r²SCAN+rVV10 run on 78.6La2O3-21.4SiO2 glass (mol%) (remark: a learned potential made the glass) finished: glass-limit thermal conductivity at 300 K from Cahill's formula = 0.70 W m⁻¹ K⁻¹, Cahill–Pohl κ_min in the high-temperature limit = 0.76 W m⁻¹ K⁻¹, longitudinal elastic wave speed = 4.40 km s⁻¹, shear-wave velocity VS = 2.20 km s⁻¹
r²SCAN+rVV10 run on 48.1MgO-19.6Al2O3-25.3SiO2-7Na2O glass (mol%) (remark: a learned potential made the glass) finished: glass-limit thermal conductivity at 300 K from Cahill's formula = 1.2 W m⁻¹ K⁻¹, Cahill–Pohl κ_min in the high-temperature limit = 1.5 W m⁻¹ K⁻¹, longitudinal elastic wave speed = 6.85 km s⁻¹, shear-wave velocity VS = 3.70 km s⁻¹